Computed values

HfSSe [P3m1], sheet, 2 layers; PBE; calculated energy gap: 0.64 eV
Sr3Li [Fm-3m]; LDA (VWN); electronic density of states near the Fermi level (within about 0.4 eV): 1.120 states/eV per atom
CoNi3 [P63/mmc]; WC; net magnetization: 0.92 μB/atom; vs observed: Co0.25Ni0.75 (alloy, fcc, Fm-3m): saturation moment per atom = 0.876 μB (298 K)
indium (In), (001) slab, about 12 Å thick, with Fe for the outermost In; PBE; net magnetization: 0.86 μB/atom
2H-WSSe [P63mc], sheet, 1 layer; r²SCAN+D3(BJ) (remark: doubtful); electron affinity χ: 4.12 eV
TiIrO4 [Pmmm, No. 47], F_O (next to 1 Ir and 2 Ti), 1 in 16; PBE; electronic density of states near the Fermi level (within about 0.4 eV): 0.280 states/eV per atom
boron arsenide (BAs) [Fmm2, No. 42], two-dimensional (2D) nanosheet, 1 layer; LDA; valence band maximum below the vacuum level: 5.13 eV
3R-MoS2 [R3m], sheet, 5 layers; PBE+D3(BJ) (remark: doubtful); electron affinity χ: 4.18 eV; vs observed: MoS2 (P63/mmc): electron affinity = 4 eV
In4GaP5 [Imm2, No. 44]; optB88-vdW; calculated lowest direct bandgap: 0.811 eV; vs observed: Ga0.2In0.8P (alloy, F-43m): band gap = 1.54 eV (single crystal, 300 K, direct, absorption)
orthorhombic perovskite calcium manganite(100) slab, 10.7 Å film; PBE (remark: not the ground state); maximum local spin moment: 2.294 μB
CuPt-ordered InGaP2 [R3m, No. 160], Va_Ga^{×}, 28-atom cell, from the pure elements; PBEsol; energy of formation: 3.08 eV
RuNiGe2(010) slab [Pmn21, No. 31], 17.0 Å film; PBEsol; calculated energy gap: 0.00 eV
Fe3CoB2(110) slab [Fmm2, No. 42], 7.2 Å film; PBE; electronic density of states near the Fermi level (within about 0.2 eV): 0.769 states/eV per atom; spin polarisation near the Fermi level: -37.75 %; maximum local spin moment: 2.569 μB
Mo3ReS8 [Imm2, No. 44], Re_Mo^{×} (site 1 of 2), 24-atom cell, from the pure elements; optB88-vdW (remark: doubtful: it includes the strain energy of another functional's geometry); energy of formation: 1.79 eV
LuScY2O6 [Cm, No. 8]; r2SCAN; conduction-band effective mass: 1.65 m_e
Sc3Ga2AlN6 [Cm, No. 8], Va_Ga^{×} (site 2 of 2), 36-atom cell; r2SCAN; average outward relaxation of the first-neighbor shell around the defect: 0.284 Å; greatest distance moved by any host atom: 0.335 Å